Simulation summary

trigonal SbAlNP in P3m1 by PBEsol (remark: without LO-TO splitting) => highest optical phonon frequency at Γ 596 1/cm
rhombohedral Pt4GeSi3 in R3m by MACE-MPA-0 (machine-learned potential) (remark: without LO-TO splitting) => highest optical phonon frequency at Γ 303 1/cm
B2 CoAl in Pm-3m, +2% uniaxial deformation along [111] by MACE-MPA-0 (machine-learned potential) (remark: without LO-TO splitting) => highest optical phonon frequency at Γ 291 1/cm
orthorhombic Al4P3As in Amm2 by GFN1-xTB (tight binding) (remark: without LO-TO splitting) => highest optical phonon frequency at Γ 385 1/cm
trigonal Mg4Se3Te in P3m1 by PBEsol (remark: without LO-TO splitting) => highest optical phonon frequency at Γ 316 1/cm
tetragonal AgAuNi2In8 in P422 by PET-OMat-S (machine-learned potential) (remark: without LO-TO splitting) => highest optical phonon frequency at Γ 185 1/cm
orthorhombic TaNi3Cu3Ga in Pmmm by MACE-MPA-0 (machine-learned potential) (remark: without LO-TO splitting) => highest optical phonon frequency at Γ 226 1/cm
tetragonal Hg2PbS2Se in I-4m2 by PBE (remark: without LO-TO splitting) => highest optical phonon frequency at Γ 233 1/cm
antiperovskite Sc3InN in Pm-3m, -4.5% biaxial strain in the (001) plane by PET-MAD-S 1.6 (machine-learned potential) (remark: without LO-TO splitting) => highest optical phonon frequency at Γ 572 1/cm
orthorhombic SnSi7 in Amm2 by LDA (remark: without LO-TO splitting) => highest optical phonon frequency at Γ 498 1/cm
tetragonal MgSnTe2 in P4/mmm by PBE (remark: without LO-TO splitting) => highest optical phonon frequency at Γ 106 1/cm
tetragonal Sr2ZrRuO6 in I4/m by MACE-MPA-0 (machine-learned potential) (remark: without LO-TO splitting) => highest optical phonon frequency at Γ 720 1/cm